Simulation summary

| Crystal | Space group | Case | Theory | Remark | Result |
|---|---|---|---|---|---|
| the reaction SiH2I2* → SiH2I* + I* on Si-terminated TaSi2(10-12) precovered with 3.9 N(CH3)2 per nm² | - | 1.53 nm² cell | harmonic transition-state theory on r²SCAN+rVV10//rev-vdW-DF2 | the same calculation in rev-vdW-DF2 missed its lab check on clean surfaces' barriers; the surface itself rearranges; the layer rearranges into a higher form than its reference, and a lower one may exist; an adsorbed state may be short-lived; only an estimate, as no saddle converged | log10 of the backward rate constant in s⁻¹ (300 °C, per site at unit coverages) -1.6 |
| Pd2Al3 | P-3m1 | D513 structure, in shear on (11-20) along [0001], other stresses relaxed | GGA-PBEsol | not checked against measurements; the indices depend on the axes' setting, which may be turned 180° about c from the usual one | engineering shear strain at the peak stress 17.5 % |
| IrAl | Pm-3m | free-standing 5.08 nm thick (110) film, 24 atomic layers, 300 K, current along [001] | PBEsol + non-self-consistent spin-orbit coupling on rescaled r²SCAN geometries | not checked against measurements | ballistic conductance per width 23.5 G₀/nm; ballistic conductance per cross-sectional area 0.358 ×10¹⁵ S/m²; ratio to the bulk's ballistic conductance per area 1.10; ratio to the bulk's conductivity (at the same constant relaxation time) 0.877 |
| transfer of one chlorine atom from AlCl3* to the surface, leaving AlCl2*, on CoAl(110) (Al/Co-terminated, 3.3 preadsorbed PF3/nm²) | - | simulation cell of 0.91 nm² in the surface plane | harmonic transition-state theory on r²SCAN+rVV10//rev-vdW-DF2 | the same calculation in rev-vdW-DF2 missed its lab check on clean surfaces' barriers; the slab's lower magnetic state isn't used; may be too fast, as any rise to the separated fragments isn't counted; further bonds break past the saddle | log10 of the forward rate constant in s⁻¹ (200 °C) 8.6; log10 of the forward rate constant in s⁻¹ (300 °C) 9.4; log10 of the forward rate constant in s⁻¹ (400 °C) 9.9; log10 of the reaction probability per collision from the gas (300 °C, if the layer doesn't block it) 0.0 |
| amorphous In-Zn oxide (In:Zn = 5:1) | - | O atom (bonded to 1 In and 3 Zn; 2.61 Å from the defect) at an O vacancy holding one H (charge -1; as H on metal; the missing O was bonded to 3 In; nearest metals In at 1.9 Å, In at 2.0 Å, In at 3.4 Å, In at 3.5 Å and Zn at 3.5 Å) | r²SCAN | not checked against measurements; a learned potential made the glass; it may ionize in a larger cell; metals trap two of the electrons, and in HSE06 such forms are almost never as stable as charge +1; without the cell's charged background, about 0.2 eV higher per unit of positive charge; with the core hole its sign may differ | initial-state O 1s binding-energy shift (relative to its element's mean in the defect-free film) -0.14 eV; initial-state O 1s binding-energy shift (relative to the same atom without the defect) 0.05 eV |
| bare Si0.5Ge0.5(100) in the p(2×2) buckled-dimer reconstruction | - | O atom (bonded to 2 Si of the surface; one of 3 alike) of reacted O3 (split into 3 × O (on Si)), adsorbate coverage of 0.82 per nm² | r²SCAN on r²SCAN+rVV10 geometries | one random arrangement of the alloy; other products may be lower | Bader charge of O (ground state) -1.66 e; Bader charge of O (with the core hole, counting its charge) -0.99 e; adsorbate's gain of Bader electrons with the core hole (which overstates the charge transfer) 0.33; range of the initial-state O 1s shifts over the like atoms (highest less lowest) 0.43 eV |
| bare anatase TiO2(101) | - | surface Ti atom (bonded to 5 O, and to N of the adsorbate; 0.7 Å below the adsorbate-free surface's top heavy atom) beside intact adsorbed benzotriazole, coverage 0.86 per nm² | r²SCAN ΔSCF on r²SCAN+rVV10 geometries | its lab check passed, but had no case like this; less sure, as electrons probably drifted into a level that the hole pulls down; less sure for a transition metal in a compound | core-level Ti 2p3/2 binding-energy shift (relative to the substrate's own line) -0.02 eV; final-state (screening) part of the Ti 2p3/2 shift (relative to the substrate's own line) 0.16 eV |
| HfO2 (hafnium oxide) | Pca21, orthorhombic | Mg–Si complex (MgHf–SiHf), charge -3, spin 1/2, about C1 symmetry, nucleus: O with 1 Si at 1.67 Å, 1 Mg at 2.11 Å and 1 Hf at 2.14 Å, 1.67 Å from the atom with the most spin | PBEsol on HSE06 geometries | the electron may be partly the host's own; the sign means little, as η is near 1 | quadrupole coupling eQVzz/h of ¹⁷O 2.71 MHz |
| Ge(100)-(2×1), with one H on each dimer atom | - | band of the Hf-N stretch of N bonded to two C and Hf (mixed with the N-C stretch of CH2 bonded to C and N; the lower in wavenumber of 2 such; one mode per cell) at the reacting site after the step Ge-H* + Hf(NEtMe)4 → Ge-Hf(NEtMe)3* + HNEtMe, 1.3 nm² cell | r²SCAN+rVV10 | the product may have lower forms | mean length of the stretching bonds 2.006 Å; Cartesian force constant between the bond's two atoms (along the bond) 19.7 eV/Å²; share of the named motion in the band 41 % |
| SnSSe/GaSe van der Waals bilayer in AbbA CaB stacking, upper SnSSe layer with Se facing GaSe, S facing vacuum and Sn in between | - | stacking sequence read from the bottom up, capital letters denote anions, lattice-matched by strain | optB86b-vdW | not checked against measurements; sensitive to the choice of valence shells | energy relative to AbbA BcA stacking 3.45 meV per unit cell; interlayer spacing between the facing atomic planes 3.151 Å |
| OH-terminated α-cristobalite SiO2(101) bearing 4.9 single Si–OH groups per square nanometer | - | C atom (in C5H5MgO3; bonded to H and 2 C; C-C 1.34 to 1.49 Å) of the adsorbed product of the step O-Mg(C5H5)* + O3 → O-Mg(C5H5O3)* (earlier: MgCp2 binds at O-H and loses Cp as CpH), adsorbate coverage of 0.61 per nm² | r²SCAN ΔSCF on r²SCAN+rVV10 geometries | its lab check passed, but had no case like this; the product may have lower forms | core-level C 1s binding energy (from the vacuum level of the adsorbate-free surface, calibrated to one measured line) 288.58 eV |
| (10-10) surface of AlN with one OH group bonded to each outermost aluminum and one hydrogen atom to each outermost nitrogen | - | band of the antisymmetric Al-N stretch of NH bonded to three Al (one mode per cell) at the reacting site after the step O-H* + HfCl4 → O-HfCl3* + HCl, lateral cell size 0.9 nm² | rev-vdW-DF2 | not checked against measurements; the product may have lower forms | infrared intensity (per cell, field normal to the surface) 0.1 km/mol |
| magnesium aluminate spinel | - | W on the Mg site (WMg), using elemental reference phases for the atomic chemical potentials | rev-vdW-DF2 with HSE06 band edges | not checked against measurements | formation energy with Fermi level in mid gap 6.49 eV; most stable charge with Fermi level in mid gap 2 e |
| In-Ga-Zn oxide (amorphous, 2:1:1 metal atomic ratio) | - | In atom (neighbours O at 2.09, 2.13, 2.15, 2.19 and 2.22 Å; H at 1.83 Å; nearest metal Zn at 2.85 Å; 1.83 Å from the defect) at interstitial H (charge -1; as H on metal; nearest metals In at 1.8 Å, In at 1.9 Å, Zn at 2.7 Å, Zn at 3.0 Å and In at 3.2 Å) | LAK on r²SCAN geometries | such values missed their lab check, which had only other elements; a learned potential made the glass; usually not the lowest form at this charge | quadrupole coupling C_Q of ¹¹⁵In 181 MHz; field-gradient asymmetry η 0.32 |
| monoclinic (P21/c) Hf0.25Zr0.75O2 with Al on 6.25% of the cation sites and compensating vacancies on 1.56% of the O sites | - | stress-free, one quasi-random Zr23Hf7Al2O63 cell | r²SCAN | not checked against measurements | energy relative to the polar Pca21 phase -47.1 meV per formula unit |
| first saddle point on the reaction path for Zr–O bond rupture by HCl in water-solvated Zr(OH)F2-OZr(OH)3 (cluster model for ZrO2) | - | 3 further explicit waters, etchant at 1 mol/L, its parts already together, a path on which the metal first binds the new group; at this point: Zr-Cl forms | ωB97M-V/SMD//B3LYP-D4 | - | Zr-O Wiberg bond order (bond to the leaving group) 0.56; intrinsic atomic orbital charge on the central Zr 1.88 e; intrinsic atomic orbital charge on the leaving O -0.81 e; Zr-Cl Wiberg bond order (forming bond) 0.12 |
| Pd3Be | Cmcm | - | TASK | not checked against measurements | product ρλ of resistivity and mean free path (constant mean free path, along a) 9.75 ×10⁻¹⁶ Ω m²; product ρλ of resistivity and mean free path (constant mean free path, along b) 12.4 ×10⁻¹⁶ Ω m²; product ρλ of resistivity and mean free path (constant mean free path, along c) 14.7 ×10⁻¹⁶ Ω m²; product ρλ of resistivity and mean free path (constant mean free path, averaged over directions) 11.9 ×10⁻¹⁶ Ω m² |
| amorphous In-Ga oxide (In:Ga = 2:1) | - | Ga atom (with a share of the trapped electrons; neighbours O at 1.86, 1.88 and 1.89 Å; nearest metal In at 2.86 Å; 1.56 Å from the defect) at an O vacancy (charge 0; the missing O was bonded to 2 In and 1 Ga; nearest metals Ga at 1.6 Å, In at 1.9 Å, In at 2.6 Å, Ga at 3.1 Å and In at 3.6 Å) | LAK on r²SCAN geometries | such values missed their lab check; a learned potential made the glass | quadrupole coupling C_Q of ⁷¹Ga -10.1 MHz; field-gradient asymmetry η 0.13 |
| amorphous indium gallium oxide with an atomic In:Ga ratio of 1:1 | - | O atom (bonded to 2 In and 1 Ga at 1.81 to 2.17 Å), quenched structure 6, no defects | HSE06 on r²SCAN geometries | such values missed their lab check; a learned potential made the glass | quadrupole coupling C_Q of ¹⁷O 4.89 MHz |
| In-Ga-Zn oxide (amorphous, 2:1:3 metal atomic ratio) | - | O atom (neighbours Zn at 1.95 Å (which has 5 O), In at 2.08 Å (5 O), In at 2.10 Å (5 O); 2.4 Å from the defect) at interstitial H (charge -1; as H on metal; nearest metals In at 1.9 Å, In at 2.5 Å, In at 2.5 Å, Zn at 2.5 Å and Ga at 2.7 Å) | r²SCAN | not checked against measurements; a learned potential made the glass; usually not the lowest form at this charge; without the cell's charged background, about 0.2 eV higher per unit of positive charge; with the core hole its sign may differ | initial-state O 1s binding-energy shift (relative to its element's mean in the defect-free film) -0.50 eV; initial-state O 1s binding-energy shift (relative to the same atom without the defect) -0.47 eV |
| dissociation of adsorbed AlH(CH3)2 into adsorbed AlH(CH3) and CH3 on the Al/Sc-terminated Al3Sc(111) surface bearing 5.2 I atoms per nm² | - | simulation cell of 1.16 nm² in the surface plane | harmonic transition-state theory on RPBE//rev-vdW-DF2 | only an estimate, as no saddle converged | log10 of the backward rate constant in s⁻¹ (300 °C, per site at unit coverages) 3.4; log10 of the reaction probability per collision from the gas (300 °C, if the layer doesn't block it) -14.5 |
| ordered Hf0.5Zr0.5O2 | Pc, monoclinic | F–H complex (F_{O}–H_{i}), O site, 1 Hf + 2 Zr neighbours at a mean 2.11 Å, net moment 1 μB at charge -1 and 0 μB at charge -2 | HSE | one charge is never the lowest (negative U) | mass-weighted displacement ΔQ between the charge states (-1/-2) 7.87 amu^½ Å; largest displacement of an atom between the charge states (-1/-2) 1.01 Å |
| an extra Ag atom in borosilicate glass with four B to 15 Si | - | charge 0, mean over cells' lowest sites | DD-PBE0 on r²SCAN geometries | not checked against measurements; the glass is a bond-switching model | solution energy (against a free Ag atom) 0.10 eV |
| elementary step NHNH* + * → NHN* + H* on Rh(100) | - | - | RPBE//rev-vdW-DF2 | - | activation barrier from the adsorbed reactant 1.14 eV; energy of the transition state relative to the gas-phase reactant -0.97 eV |